## bare α-Al2O3(0001), surface Al atom (bonded to 3 O, and to F of the adsorbate; 0.3 Å above the adsorbate-free surface's top heavy atom) beside intact adsorbed MoF6, coverage 0.73 per nm²
r²SCAN ΔSCF on r²SCAN+rVV10 geometries results
remark: its lab check passed, but had no case like this; partly dissociated, with a bond stretched by over 18%; its calibration, in a metal, may not carry over; at best metastable, as a reacted form is lower; a bond of the surface opens
core-level Al 2p3/2 binding energy (from the vacuum level of the adsorbate-free surface, calibrated to one measured line): 78.66 eV

## bare (110) face of NiAl, surface Al atom (bonded to 6 Ni and 4 Al, and to Br of the adsorbate; level with the adsorbate-free surface's top heavy atom) beside adsorbed atomic Br, surface concentration Γ = 1.08 nm⁻²
RPBE ΔSCF on r²SCAN+rVV10 geometries results
remark: its lab check passed, but had no case like this; its calibration, in a metal, may not carry over
core-level Al 2p3/2 binding energy (from the Fermi level, calibrated to one measured line): 72.84 eV

## bare (110) face of RuAl, surface Al atom (bonded to 6 Ru and 3 Al, and to Ti of the adsorbate; 0.2 Å below the adsorbate-free surface's top heavy atom; one of 2 alike) beside intact adsorbed TiI4, surface concentration Γ = 1.00 nm⁻²
r²SCAN ΔSCF on r²SCAN+rVV10 geometries results
remark: its lab check passed, but had no case like this; partly dissociated, with a bond stretched by over 18%; its calibration, in a metal, may not carry over; at best metastable, as a reacted form is lower
core-level Al 2p3/2 binding energy (from the Fermi level, calibrated to one measured line): 71.53 eV